Q: What does r2SCAN+rVV10 give for LaNi₂Ge₂ in #139?
A: The volumetric mass density is 7.79 g/cm^3, the formation energy ΔEcp relative to the most competing phases is -26 meV/atom, the E_coh is 5.15 eV/atom and the total DOS at the Fermi energy is 0.78 per eV per atom.

Q: What does r2SCAN+rVV10 give for MnSnO₃(OH) in #7?
A: The volumetric mass density is 5.74 g/cm^3 and the E_coh is 4.73 eV/atom.